DFT results

* hexagonal ZrTiN₂ in No. 187, (0001)-plane biaxial strain: +1.5%, cell clamped out of plane: PET-MAD-S 1.6 (machine-learned potential) lowest optical phonon at the zone centre (negative if imaginary) 194.4 cm⁻¹
* rhombohedral Cd₅S₂SeTe₂ in No. 160, -1.5% [0001] uniaxial strain: PET-MAD-S 1.6 (machine-learned potential) lowest optical phonon at the zone centre (negative if imaginary) 18.76 cm⁻¹
* rhombohedral Al₈C₅ in No. 166: SevenNet-l3i5 (machine-learned potential) lowest optical phonon at the zone centre (negative if imaginary) -140.2 cm⁻¹
* delta′-niobium nitride, +3% [0001] uniaxial strain: rVV10 lowest optical phonon at the zone centre (negative if imaginary) 161.0 cm⁻¹
* 2H-indium arsenide, biaxially strained by +1% in the (112̄0) plane: LDA lowest optical phonon at the zone centre (negative if imaginary) 40.19 cm⁻¹
* tetragonal ScH₂F in No. 123: PW91 lowest optical phonon at the zone centre (negative if imaginary) -250.7 cm⁻¹
* GeBi2Te4, sheet: WC lowest optical phonon at the zone centre (negative if imaginary) 29.25 cm⁻¹
* indium phosphide (InP), +2.4% shear, axes [110] and [001]: PBE lowest optical phonon at the zone centre (negative if imaginary) 280.2 cm⁻¹